First-principles data

Cu2MnSbS4 in Fmm2, spins parallel by HSE06 → theoretical band gap 0.00 eV
RbCdInI4Br2 in C2, +1.5% biaxial strain in the (001) plane by GLLB-SC → theoretical smallest direct gap 3.642 eV
Mg2RhCuO6 in R3 by PET-OMat-S (machine-learned potential) → elastic constant C44 53.20 GPa, Poisson's ratio (Hill average) 0.341, longitudinal speed of sound in a polycrystal 6.577 km/s, transverse speed of sound in a polycrystal 3.233 km/s, elastic Debye temperature 495.9 K
RbMnS2 in I-4m2 by PBEsol (remark: not the ground state) → magnetocrystalline anisotropy per volume (positive for an easy axis) 0.138 MJ/m³, orbital moment of the most magnetic element 0.002 μB, Poisson's ratio (Hill average) 0.291, longitudinal speed of sound in a polycrystal 4.092 km/s, transverse speed of sound in a polycrystal 2.220 km/s, elastic Debye temperature 257.6 K
AgCuCl6 in P312, #149 by PBEsol → density of states within about 0.2 eV of the Fermi level 0.942 states/eV per atom
SiTe2 in Pa-3, #205 by r2SCAN → bulk modulus 55 GPa
Ti2NbTe4 in C2/m, #12 by HSE06 (remark: doubtful: the run may have ended in a false, metastable or unconverged electronic or spin state) → largest spin moment on one atom 1.006 μB
ordered HfTe0.25Se0.75 in Cc, #9, ordered, space group Cc, 38% unlike pairs by PET-MAD-S 1.6 (machine-learned potential) → volume 20.4 Å³/atom
B1 YN, under uniaxial strain of +1.5% in the [001] direction, other dimensions fixed by QSGW → theoretical band gap 1.39 eV [expt.: unstrained YN (Fm-3m): band gap 1.5 eV]
SeOI2 in P21/m, on the lattice of SOI2 by HSEsol → theoretical band gap 1.74 eV
Au3AgBi2In2 in Fmmm, #69 by PBEsol → density of states within about 0.4 eV of the Fermi level 0.409 states/eV per atom, energy relative to the Pmmm order -14.57 meV/atom
Mg5NiIn in P4/mmm, +1.5% biaxial strain in the (001) plane, other dimensions held by PBEsol → density of states within about 0.2 eV of the Fermi level 0.406 states/eV per atom, energy relative to the unstrained cell 2.919 meV/atom, mean in-plane stress, positive in tension 1.576 GPa
Ga3B2Sb5 in I-4m2, #119 by PBEsol → volume 23.9 Å³/atom
1T-HfSe2 in P-3m1, #164 by HSE06+D3 → volume 25.5 Å³/atom
HgCdSeTe in Fmm2, #42 by PET-OMat-S (machine-learned potential) → bulk modulus 37 GPa
TiNi4Sn3 in I4/mmm, #139 by r2SCAN → density 8.850 g/cm³, mean distance to the nearest neighbour 2.635 Å, lattice constant a 4.448 Å, lattice constant c 12.12 Å, mean distance from the Sn site to its first shell of neighbours 2.852 Å
TaMoSi2C4 in P3m1, #156, at a pressure of 6 GPa by r2SCAN → theoretical band gap 0.00 eV
Cd2Sn2S3Se in R-3m, #166 by r2SCAN (remark: doubtful: the gap is so narrow that the bands may be inverted) → electron effective mass 0.19 m_e
W2VSe4Te2 in P3m1, #156 by r²SCAN+D3(BJ) → formation energy -0.49 eV/atom
Pd4CoNiIn6 in I4/mmm, #139 by PBEsol → magnetic moment 0.06 μB/atom
PdIn2Br4Cl2 in I4/mmm, #139 by SevenNet-0 (machine-learned potential) → volume 29.6 Å³/atom
PtNi2Cu2Al5 in P4mm, #99 by PBEsol → lowest optical phonon at the zone centre (negative if imaginary) 63.17 cm⁻¹
Co2Nb3Ge4 in C2/m, #12 by PET-OMat-S (machine-learned potential) → lowest optical phonon at the zone centre (negative if imaginary) 80.57 cm⁻¹
RuCoNi2 in Imm2, #44, under uniaxial strain of +1.5% in the [001] direction, other dimensions fixed by PBEsol → theoretical band gap 0.00 eV